At the DFT-r2SCAN level, the (100) surface of NdYbS3 (Cmcm) (ending in NdYbS3 over NdYbS3) shows a direction-averaged surface stress (tensile positive) of 0.8 N/m.

According to r²SCAN+rVV10, the (001) surface plane of La6SiSe2S3 (C2/m) (top layer a half-occupied layer of S, then La and Se) has a direction-averaged surface stress (tensile positive) of 0.3 N/m.

According to DFT-r2SCAN, the (100) surface plane of alpha-CoSn3 (top layer 2 Sn, then Co) has a direction-averaged surface stress (tensile positive) of 0.2 N/m.

According to r²SCAN+rVV10, the (001) surface plane of ordered SrTe0.2Se0.8 (I4/m) (top layer Sr5TeSe4, then Sr5TeSe4) has a direction-averaged surface stress (tensile positive) of 0.7 N/m.

According to DFT-r2SCAN, the (110) surface plane of Au (Im-3m) (top layer Au, then Au) has a direction-averaged surface stress (tensile positive) of 2.0 N/m.

At the DFT-r2SCAN level, the (102) surface plane of AgCu2SbSe4 (I-42m) (top layer 2 Se, then AgCu2Sb) shows a direction-averaged surface stress (tensile positive) of 0.6 N/m.

According to r²SCAN+rVV10, the (010) surface plane of AgCdGaTe3 (Cm) (top layer AgCdGaTe3, then AgCdGaTe3) has a direction-averaged surface stress (tensile positive) of 0.5 N/m.

According to DFT-r2SCAN, the (110) surface plane of ScAu2 (I4/mmm) (top layer ScAu2, then ScAu2) has a direction-averaged surface stress (tensile positive) of 1.8 N/m.

At the DFT-r2SCAN level, the (010) surface plane of ZnBeSe2 (Pna21) (top layer Se, then ZnBe, pattern: 2 of 2 that end so) shows a direction-averaged surface stress (tensile positive) of 0.2 N/m.

According to DFT-r2SCAN, the (10-11) surface plane of Sn4P3 (R-3m) (top layer P, then Sn, Sn, P and Sn) has a direction-averaged surface stress (tensile positive) of 0.6 N/m.

According to DFT-r2SCAN, the (010) surface plane of Ti5TaC6 (C2/m) (top layer Ti2C2, then TiTaC2) has a direction-averaged surface stress (tensile positive) of 0.7 N/m.

At the DFT-r2SCAN level, the (100) surface of Nb7Mo (P4/mmm) (ending in half a plane of Nb over Nb3Mo) shows a direction-averaged surface stress (tensile positive) of 1.9 N/m.